- clean β-Si₃N₄(10-10) slab, intact adsorbed GaMe3, adsorbed at a surface density of 0.76 × 10¹⁴ per cm²: r2SCAN on r2SCAN+rVV10 geometries (remark: partly dissociated, with a bond stretched by over 18%; at best metastable, as a reacted form is lower) shift of the vacuum level by the adsorbate (relative to the adsorbate-free surface) -2.33 eV
- fluorinated monoclinic HfO₂(-111) surface (18.3 F/nm²), intact adsorbed MgCp2, adsorbed at a surface density of 0.76 × 10¹⁴ per cm²: r2SCAN on r2SCAN+rVV10 geometries (remark: the surface is metastable, as it has a lower form; partly dissociated, with a bond stretched by over 18%; a bond of the surface opens) shift of the vacuum level by the adsorbate (relative to the adsorbate-free surface) -1.33 eV
- ZnO(10-10) (wurtzite, clean surface), intact adsorbed HCOOH, adsorbed at a surface density of 0.75 × 10¹⁴ per cm²: r2SCAN on r2SCAN+rVV10 geometries (remark: at best metastable, as a reacted form is lower) shift of the vacuum level by the adsorbate (relative to the adsorbate-free surface) 0.13 eV